Calculated properties

CuRhSnS4 [#91] | the study of doping limits (r2SCAN+rVV10, against HSE06's band edges) | p-type pinning energy relative to the VBM: -0.09 eV | n-type pinning energy below the CBM: 0.20 eV
CaY2O4 [#62] | a search for surface states (r2SCAN) | calculated part of the energy gap Eg taken up by surface states: 0.11 eV | calculated energy by which filled surface states extend into the bandgap: 0.05 eV | calculated in-gap extent of unoccupied surface states below the bulk CBM: 0.06 eV
CuIn3Sb2Te2 [P-4m2] | HSE06 | calculated Eg^dir: 0.56 eV | calculated E_gap with SO coupling: 0.31 eV
Zn5Se4S [I-4] | r2SCAN+rVV10 | average volume per atom: 21.8 Å3/atom
La3GeTe2 [#71] | r2SCAN+rVV10 | elongation of the Wulff shape: 1.1 | Wulff shape flatness: 1.046 | surface area fraction of the dominant form on the equilibrium crystal shape: 48 % | area-weighted mean surface energy from the Wulff construction: 0.69 J m-2 | formation energy E_f of 5 nm NPs: -1.441 eV/atom | degree of sphericity of the equilibrium crystal habit: 0.83
CuInW2O8 [#15] | r2SCAN | elongation of the Wulff shape: 1.1 | Wulff shape flatness: 1.45 | surface area fraction of the dominant form on the equilibrium crystal shape: 29 % | area-weighted mean surface energy from the Wulff construction: 0.76 J m-2 | formation energy E_f of 5 nm NPs: -1.927 eV/atom | degree of sphericity of the equilibrium crystal habit: 0.901
ZnInAsTe [R3m], temperature: 300 | r2SCAN+rVV10 | c-axis lattice thermal conductivity at 300 K from the Boltzmann transport equation with r2SCAN: 10.56 W m⁻¹ K⁻¹
pyrite-type MgTe2 [Pa-3] | HSE06 | calculated Eg^dir: 1.89 eV | calculated E_gap with SO coupling: 1.78 eV